Simulation summary

Task: estimate the r2SCAN+rVV10 result for the reaction Ge-H* + ZnEt2 → Ge-ZnEt* + C2H6 (ligand exchange on a hydrogen-ended surface) on Ge(100)-(2×1), with one H on each dimer atom (1.28 nm² cell).
Answer: ZPE(TS) − ZPE(adsorbed state) -0.03 eV, zero-point correction to ETS, with the separated reactants as the zero of energy -0.03 eV, zero-point correction to E_ads before reaction 0.00 eV and zero-point vibrational energy (ZPVE) correction to the reaction energy between separated reactants and separated products 0.09 eV

Q: What does r2SCAN+rVV10 give for the reaction SiH3CH3(g) → SiH2CH3* + H* (dissociative adsorption; SiH2CH3 goes to the Ge atom and H to the Si atom) at two bonded surface atoms (bare Si and bare Ge) on otherwise H-covered Si(110) (1.25 nm² cell)?
A: The ZPE(TS) − ZPE(adsorbed state) is -0.02 eV, the zero-point correction to ETS, with the separated reactants as the zero of energy is 0.02 eV, the zero-point correction to E_ads before reaction is 0.04 eV and the zero-point correction to ΔE_rxn, from the separated reactants to the product is 0.06 eV.

Task: estimate the r2SCAN+rVV10 result for the reaction O-H* + O-HfCl3* → (O)2HfCl2* + HCl (later ligand exchange; following O-H* + HfCl4 → O-HfCl3* + HCl; the grafted Hf is bonded to one O and one OH of the surface) on amorphous SiO2 with 4.1 OH/nm² (A = 1.45 nm² per surface cell) (remark: one patch of a glass that a learned potential made).
Answer: change in activation barrier due to zero-point energy -0.13 eV and ZPE(separated products) − ZPE(initial state) -0.17 eV

Q: What does r2SCAN+rVV10 give for the etch step *Hf + *OH + HF(g) → *Hf-F + H2O(g) (HF turning OH into H2O) on monoclinic HfO2(001) after amination, with 3.8 bridging NH2 and 3.8 bridging OH per nm² (surface area of 1.06 nm² per cell) (remark: the surface is metastable, as it has a lower form)?
A: The ΔE_ZPE for the barrier measured from the adsorbed state is -0.07 eV, the ZPE(TS) − ZPE(separated reactants) is 0.02 eV and the ΔZPE of adsorption before reaction is 0.08 eV.

Task: estimate the r2SCAN+rVV10 result for the reaction O-H* + MoO2Cl2 → O-MoO2Cl* + HCl (first ligand exchange) on hydroxylated β-Ga2O3(010) with 5.8 terminal and 5.8 bridging OH/nm² (A = 1.37 nm² per surface cell).
Answer: ZPE(TS) − ZPE(adsorbed state) -0.11 eV, zero-point correction to ETS, with the separated reactants as the zero of energy -0.09 eV, zero-point correction to E_ads before reaction 0.02 eV and zero-point vibrational energy (ZPVE) correction to the reaction energy between separated reactants and separated products -0.11 eV

Q: What does r2SCAN+rVV10 give for the reaction H* + H* → H2(g) (recombinative desorption) at neighbouring atoms of two dimers in one row (Si-H and Si-H) on H-terminated Si(001)-(2×1) under −3.0% biaxial strain (A = 2.22 nm² per surface cell)?
A: The change in activation barrier due to zero-point energy is -0.10 eV and the ZPE(separated products) − ZPE(initial state) is -0.16 eV.

Task: estimate the r2SCAN+rVV10 result for the reaction O-InMe2* + H2O → O-InMe(OH)* + CH4 (co-reactant's ligand exchange; following O-H* + InMe3 → O-InMe2* + CH4; the grafted In is bonded to one O and one OH of the surface) on hydroxylated bixbyite In2O3(111), OH_br density = 3.4 nm⁻² (br = bridging) (A = 1.78 nm² per surface cell).
Answer: ZPE(TS) − ZPE(adsorbed state) -0.16 eV, zero-point correction to ETS, with the separated reactants as the zero of energy -0.04 eV, zero-point correction to E_ads before reaction 0.12 eV and zero-point vibrational energy (ZPVE) correction to the reaction energy between separated reactants and separated products 0.03 eV

Q: What does r2SCAN+rVV10 give for the reaction H* + H* → H2(g) (recombinative desorption) at neighbouring atoms of two dimers in one row (Si-H and Si-H) on Si(001)-2×1:H with one Ga substituent at the partner site of the first atom's dimer (H-free Ga, 2.36 nm² cell)?
A: The change in activation barrier due to zero-point energy is -0.09 eV and the ZPE(separated products) − ZPE(initial state) is -0.15 eV.